DFT results

formula  case  method  remark  thermodynamic energy threshold E_thr at 0 K [eV]
the gas-phase dissociative ionization e⁻ + Ge(iPr)Cl3 → Ge(iPr)Cl2⁺ + Cl + 2 e⁻  -  r2SCAN-D4//ωB97X-D3(BJ)  not checked against measurements  11.43
dissociative electron ionisation of an isolated TiBr₃ molecule into TiBr₂⁺, atomic bromine and 2 outgoing electrons  -  PBE0-D3(BJ)//ωB97X-D3(BJ)  not checked against measurements  11.73
the gas-phase dissociative electron attachment e⁻ + C3H8 → nPr + H⁻  parent molecule: propane  ωB97M-V//ωB97X-D3(BJ)  not checked against measurements  3.52
the gas-phase dissociative ionization e⁻ + Ni(OH)(Me-amd) → Ni(Me-amd) + OH⁺ + 2 e⁻  Me-amd: N,N'-dimethylacetamidinato  ωB97M-V//ωB97X-D3(BJ)  not checked against measurements  16.85
gas-phase dissociative ionization e⁻ + SnCl3(NHMe) → SnCl2(NHMe) + Cl⁺ + 2 e⁻  -  B2GP-PLYP-D3(BJ)//ωB97X-D3(BJ)  not checked against measurements  16.35
gas-phase dissociative electron attachment e⁻ + FeCpCl(CO) → FeCl(CO)⁻ + Cp  -  r2SCAN-D4//ωB97X-D3(BJ)  not checked against measurements; a ground state's spin is unsure  1.19
gas-phase dissociative ionization e⁻ + MoCpMe → MoCp⁺ + CH3 + 2 e⁻  -  CCSD(T)//ωB97X-D3(BJ)  not checked against measurements; some of this molecule's thresholds have a large triples correction  8.92
reaction SiH₃(NCO)(g) + e⁻ → SiH₃(g) + NCO⁺(g) + 2e⁻  -  CCSD(T)//ωB97X-D3(BJ)  not checked against measurements  16.64
dissociative electron capture by gaseous AsH(CF₃) to form the AsH⁻ anion and neutral CF₃  -  PBE0-D3(BJ)//ωB97X-D3(BJ)  not checked against measurements  1.41
gas-phase ion-pair dissociation e⁻ + MoF₄Cl → MoF₄⁺ + Cl⁻ + e⁻  -  CCSD(T)//ωB97X-D3(BJ)  not checked against measurements; some of this molecule's thresholds have a large triples correction  8.65
gas-phase dissociative ionization e⁻ + Ge(dmamp) → Ge + dmamp⁺ (rearranged) + 2 e⁻  dmamp: 1-dimethylamino-2-methyl-2-propoxo  ωB97M-V//ωB97X-D3(BJ)  not checked against measurements; an atom's spin-orbit lowering may be too small  8.88
the gas-phase dissociative electron attachment e⁻ + SbMe2(iPr) → SbMe2 + iPr⁻  -  B2GP-PLYP-D3(BJ)//ωB97X-D3(BJ)  not checked against measurements  2.56